Within rMGGAC, CdIrSn₂ in Cmcm is found to have a density of states within about 0.2 eV of the Fermi energy of 0.310 states/eV per atom.

Within rev-vdW-DF2, RuI3 in P63/mcm (+3% shear strain between [0001] and [1-100]) is found to have a density of states within about 0.2 eV of the Fermi energy of 0.957 states/eV per atom, a total energy per atom referenced to zero strain of 0.483 meV atom⁻¹ and a τ_shear of 0.173 GPa.

Within LDA (VWN), TiMoCo₆ in P6̄m2 (at a pressure of 16 GPa) is found to have a density of states within about 0.2 eV of the Fermi energy of 0.873 states/eV per atom.

InSnBi in I4mm was studied in mBEEF, where its density of states within about 0.2 eV of the Fermi energy equals 0.518 states/eV per atom and its mean magnitude of the group velocity on the Fermi surface equals 10.65 10⁵ m/s.

Within BLYP, WAu₃ in Pmmn ([010] axis strained uniaxially by -0.75%) is found to have a density of states within about 0.2 eV of the Fermi energy of 1.250 states/eV per atom, a total energy per atom referenced to zero strain of 0.334 meV atom⁻¹ and a σ_uniaxial (tensile > 0) of -0.979 GPa.

Within AM05, Sn₂Si₄GeC in Pm (at a pressure of 3 GPa) is found to have a density of states within about 0.2 eV of the Fermi energy of 0.117 states/eV per atom.

Within DFT-PBEsol, HfRh₄In₂Si in P4/mmm (+1% isotropic strain within the (001) plane) is found to have a density of states within about 0.2 eV of the Fermi energy of 0.544 states/eV per atom, a total energy per atom referenced to zero strain of 1.772 meV atom⁻¹ and an average in-plane stress (tensile positive) of 1.814 GPa.

V₂WSiGe₅ in P1 ([010] axis strained uniaxially by -2.4%) was studied in hybrid DFT (HSE06), where its density of states within about 0.2 eV of the Fermi energy equals 0.266 states/eV per atom, its total energy per atom referenced to zero strain equals 8.358 meV atom⁻¹ and its σ_uniaxial (tensile > 0) equals -7.915 GPa.

Within DFT-PBEsol, Ru in Fm3̄m (-1% isotropic strain within the (111) plane) is found to have a density of states within about 0.2 eV of the Fermi energy of 1.028 states/eV per atom, a mean magnitude of the group velocity on the Fermi surface of 7.034 10⁵ m/s, a total energy per atom referenced to zero strain of 6.830 meV atom⁻¹ and an average in-plane stress (tensile positive) of -8.009 GPa.

Within DFT (r2SCAN), CsCl-type NiTi is found to have a density of states within about 0.2 eV of the Fermi energy of 1.277 states/eV per atom and a mean magnitude of the group velocity on the Fermi surface of 3.561 10⁵ m/s.

Within WC, Sc₂InS in R3m (+3.38% shear, axes [0001] and [11̄00]) is found to have a density of states within about 0.2 eV of the Fermi energy of 0.578 states/eV per atom and a mean magnitude of the group velocity on the Fermi surface of 3.491 10⁵ m/s.

Within DFT-PBEsol, Pb₂SnHgSe₄ in P2/m is found to have a density of states within about 0.2 eV of the Fermi energy of 0.153 states/eV per atom.

Ba₃Si₄ in Immm (constrained to the Ba₃Ge₄ lattice) was studied in SCAN+rVV10, where its density of states within about 0.2 eV of the Fermi energy equals 0.512 states/eV per atom.

LaCoSn₆ in P4/mmm was studied in r2SCAN+rVV10, where its density of states within about 0.2 eV of the Fermi energy equals 0.884 states/eV per atom.

Within v2-sregTM, MnB₄ in Immm (-1.2% isotropic strain within the (100) plane) is found to have a density of states within about 0.2 eV of the Fermi energy of 0.115 states/eV per atom, a DOS spin polarization near E_F of -23.97 % and a largest local spin magnetic moment μ_spin of 0.614 μ_B.

Within rev-vdW-DF2, TiMoS2Te2 in P-6m2 is found to have a density of states within about 0.2 eV of the Fermi energy of 0.798 states/eV per atom.